α-cristobalite SiO2(101) with 4.9 single silanols per nm², band of the bend of OH bonded to C and Hf (the lower in wavenumber of 2 such; one mode per cell) at the reacting site after the step O-HfCl3* + glycol → O-HfCl2(OCH2CH2OH)* + HCl (earlier: HfCl4 binds at O-H and loses Cl as HCl), 1.6 nm² cell by rev-vdW-DF2 (remark: such values missed their lab check in r2SCAN+rVV10; the product may have lower forms; less sure, as it couples to atoms that were held) → harmonic wavenumber 429 1/cm